AlN, Zn_Al defect, charge 0, spin 1/2, about C3v symmetry, nucleus: Al with 4 N at 1.85 to 1.91 Å, 3.76 Å from the atom with the most spin, mean of 6 alike | hybrid DFT (HSE06) | quadrupole coupling constant C_Q(²⁷Al) -3.20 MHz | η_EFG 0.87 | site spin magnetisation (Voronoi-cell integration) -0.001 electrons
α-Al2O3, (Zn_Al–Ga_Al) defect complex, charge +1, spin 1, about C1 symmetry, nucleus: Al with 6 O at 1.83 to 1.99 Å, 1.89 Å from the atom with the most spin | hybrid DFT (HSE06) (remark: HSE06, which gave the structure, may spread the hole too far) | quadrupole coupling constant C_Q(²⁷Al) -2.60 MHz | η_EFG 0.20 | site spin magnetisation (Voronoi-cell integration) -0.007 electrons | PAW-sphere s spin population of the atom -0.003 electrons | p contribution to the site's PAW-sphere spin magnetisation -0.004 electrons | d-orbital spin population in the atom's PAW sphere -0.001 electrons